Calculated properties

δ-WC, biaxial ε_∥ = -1%, (0001) plane
functional: PET-OMat-S (machine-learned potential)
strain energy: 5.582 meV per atom
mean in-plane normal stress in the tension-positive convention: -8.622 GPa

Ta (Im-3m), biaxial ε_∥ = +3%, (110) plane
functional: spline MEAM (force field)
strain energy: 30.63 meV per atom
mean in-plane normal stress in the tension-positive convention: 8.354 GPa

1T-HfS2, [1-100], [0001] shear strain component = +2.25%
functional: PBE+D3(BJ)
strain energy: 0.409 meV per atom
shear stress component: 0.265 GPa

LiB (P6_3/mmc), [0001], [1-100] shear strain component = +2.25%
functional: PET-OMat-S (machine-learned potential)
strain energy: 0.140 meV per atom
shear stress component: 0.168 GPa

willemite-II Si3N4, biaxial ε_∥ = -0.5%, (111) plane
functional: DFT (PBE)
strain energy: 0.993 meV per atom
mean in-plane normal stress in the tension-positive convention: -3.040 GPa

monoclinic WO3 (P2_1/c), biaxial ε_∥ = +2%, (001) plane
functional: CHGNet 0.3.0 (machine-learned potential)
remark: doubtful
strain energy: 9.140 meV per atom
mean in-plane normal stress in the tension-positive convention: 4.768 GPa

CdHgSeTe (R3m), uniaxially strained by -1% along [0001]
functional: DFT (PBEsol)
strain energy: 0.557 meV per atom
uniaxial stress (tension positive): -0.541 GPa

Mg8S7Se (P3m1), +1% strain along [0001], no Poisson relaxation
functional: PET-OMat-S (machine-learned potential)
strain energy: 0.634 meV per atom
uniaxial stress (tension positive): 0.870 GPa

cotunnite SrF2, [001], [010] shear strain component = +1.2%
functional: PET-OMat-S (machine-learned potential)
strain energy: 0.034 meV per atom
shear stress component: 0.061 GPa

orthorhombic perovskite BaTiO3, biaxial ε_∥ = +1%, (001) plane
functional: MACE-MPA-0 (machine-learned potential)
strain energy: 2.468 meV per atom
mean in-plane normal stress in the tension-positive convention: 2.867 GPa

ZnTiIr2 (Fm-3m), biaxial ε_∥ = -2.4%, (111) plane
functional: DFT (PBE)
strain energy: 24.55 meV per atom
mean in-plane normal stress in the tension-positive convention: -11.73 GPa

SnGe3Si2N8 (Pm), -1.5% strain along [100], no Poisson relaxation
functional: MACE-MPA-0 (machine-learned potential)
strain energy: 1.983 meV per atom
uniaxial stress (tension positive): -3.396 GPa

alpha-Ti (P63/mmc), +0.5% uniaxial strain along [1-100]
functional: GFN1-xTB (tight binding)
strain energy: 0.356 meV per atom
uniaxial stress (tension positive): 0.829 GPa

Ni4GeSi3 (Pm), [001], [100] shear strain component = +3.6%
functional: PET-OMat-S (machine-learned potential)
strain energy: 5.982 meV per atom
shear stress component: 4.222 GPa

GeSi7 (Pm), uniaxially strained by -2.4% along [001]
functional: DFT (r2SCAN)
strain energy: 6.685 meV per atom
uniaxial stress (tension positive): -4.366 GPa

rock-salt LaAs (Fm-3m), -1% biaxial strain in the (110) plane
functional: PET-MAD-S 1.6 (machine-learned potential)
strain energy: 2.504 meV per atom
mean in-plane normal stress in the tension-positive convention: -1.376 GPa

W2SeTe3 (P3m1), uniaxially strained by -2.4% along [11-20]
functional: DFT (LDA)
strain energy: 6.969 meV per atom
uniaxial stress (tension positive): -4.211 GPa

SnGeSeTe (Amm2), -0.75% biaxial strain in the (001) plane
functional: DFT (PBE)
strain energy: 1.302 meV per atom
mean in-plane normal stress in the tension-positive convention: -0.977 GPa

Sc5InN6 (C2/m), -0.5% biaxial strain in the (100) plane
functional: PET-OMat-S (machine-learned potential)
strain energy: 0.800 meV per atom
mean in-plane normal stress in the tension-positive convention: -2.158 GPa

RhPtO4 (Cmmm), +1.5% uniaxial strain along [010]
functional: DFT (PBEsol)
strain energy: 2.447 meV per atom
uniaxial stress (tension positive): 5.341 GPa

Ni2Cu (I4/mmm), under biaxial strain of +2% in the (001) plane, other dimensions fixed
functional: MEAM (force field)
strain energy: 9.777 meV per atom
mean in-plane normal stress in the tension-positive convention: 6.650 GPa

GeSe2, freestanding sheet, +1.6% in-plane biaxial strain
functional: PET-MAD-S 1.6 (machine-learned potential)
strain energy: 5.712 meV per atom
mean normal membrane stress (tension positive): 1.471 N/m

GaAs, under biaxial strain of +2% in the (110) plane, other dimensions fixed
functional: bond-order (force field)
strain energy: 9.805 meV per atom
mean in-plane normal stress in the tension-positive convention: 3.322 GPa

GdScO3 (Pnma), biaxial ε_∥ = -0.5%, (001) plane
functional: SevenNet-0 (machine-learned potential)
strain energy: 0.537 meV per atom
mean in-plane normal stress in the tension-positive convention: -1.352 GPa

SrPbHfTiO6 (Pmmm), biaxial ε_∥ = -3%, (001) plane
functional: PET-OMAD-S+D3(BJ) (machine-learned potential)
strain energy: 26.27 meV per atom
mean in-plane normal stress in the tension-positive convention: -11.68 GPa

NbW2S6, freestanding sheet, -2% in-plane biaxial strain
functional: MACE-MPA-0 (machine-learned potential)
strain energy: 12.46 meV per atom
mean normal membrane stress (tension positive): -3.499 N/m

Cd2SnZnO4 (Pm), biaxial ε_∥ = -1.2%, (001) plane
functional: r2SCAN+D3(BJ)
strain energy: 1.552 meV per atom
mean in-plane normal stress in the tension-positive convention: -1.358 GPa

In2PAs (P-4m2), uniaxially strained by -1% along [001]
functional: GFN1-xTB (tight binding)
strain energy: 0.303 meV per atom
uniaxial stress (tension positive): -0.353 GPa

Sn2TeSSe2, freestanding sheet, -0.75% in-plane biaxial strain
functional: MACE-MPA-0 (machine-learned potential)
strain energy: 1.062 meV per atom
mean normal membrane stress (tension positive): -0.526 N/m

γ-InSe, -3% strain along [0001], no Poisson relaxation
functional: SevenNet-0+D3(BJ) (machine-learned potential)
strain energy: 3.369 meV per atom
uniaxial stress (tension positive): -1.503 GPa

InGaN2 (R3m), biaxial ε_∥ = +2.25%, (0001) plane
functional: RPBE
remark: doubtful: it includes the strain energy of another functional's geometry
strain energy: -9.287 meV per atom

SnSi3O8 (Cmmm), biaxial ε_∥ = +2%, (001) plane
functional: rigid-ion Morse (force field)
strain energy: 9.731 meV per atom
mean in-plane normal stress in the tension-positive convention: 8.029 GPa